First-principles data

[SevenNet-0 (machine-learned potential)] Sr3TaTi2O9 (space group P-3m1), neutral missing O atom (VO) (next to 2 Ti), 30 atoms per supercell, pure elements as reference: formation energy E_f = 5.82 eV
[MACE-MPA-0+D3(BJ) (machine-learned potential)] Zr3HfO8 (space group Pmm2), neutral O vacancy (site 1 of 6), 24-atom cell, from the pure elements: formation energy E_f = 6.16 eV